DFT results

| Formula | Space group | Method | Energy of formation [eV per atom] |
|---|---|---|---|
| AlGaNb2O8 | Cm | PBEsol | -2.70 |
| tetragonal La2Pt4Al3Sn | P-4m2 | HSE06 | -1.21 |